Task: estimate the r2SCAN+rVV10 with HSE06 band edges result for a cubic InP(100)/tetragonal Hg₂GeSe₄(001) stack.
Answer: VBM of the film relative to the substrate 1.12 eV and CBM of the film relative to the substrate 1.38 eV